Simulation summary

We ran r²SCAN+rVV10 on monoclinic AgP₂Se₆V [C2] and found that its average Ag binding energy is 0.65 eV per atom, its volume change upon silver uptake relative to the silver-free structure is 5.0 %, its ΔE vs. competing phases (all Ag extracted) is 8 meV atom⁻¹, its hull distance of the fully Ag-depleted structure is 8 meV atom⁻¹ and its average Ag binding energy is 0.65 eV.